PET-OMat-S (machine-learned potential) run on Ti3MoB4 (titanium molybdenum boride) [R-3m] finished: elastic constant C44 = 136.7 GPa, isotropic Poisson ratio (VRH) = 0.298, longitudinal wave velocity of the polycrystalline aggregate = 7.752 km s⁻¹, transverse sound velocity vt of the polycrystalline aggregate = 4.155 km s⁻¹, Debye characteristic temperature from elastic data = 613.9 K
GGA-PBEsol run on Sc4Sb2SiP [P-3m1] finished: formation enthalpy = -0.99 eV/atom
EAM (force field) run on Ti-Mo-Co compound Ti2Mo5Co [Pmmm], +2% uniaxial deformation along [100] finished: average volume per atom = 15.8 Å3/atom
PET-OMAD-S (machine-learned potential) run on Sr8CuN4 [R-3m] finished: formation enthalpy = -0.52 eV/atom